First-principles data

r2SCAN gives the (010) face of NbFeGe (space group Pnma) (slab thickness = 5.7 Å) a mean distance to the nearest neighbour of 2.425 Å, a distance between the film's outermost nuclei of 4.391 Å and a shortest distance between two atoms of 2.390 Å.